DFT results

Q: What does DFT (LDA) give for Sn₂SiGeO₈ in Imm2 (remark: doubtful: it includes the strain energy of another functional's geometry)?
A: The energy of mixing from SnGeO4 and SnSiO4 in the I41md structure is 2.289 meV/atom.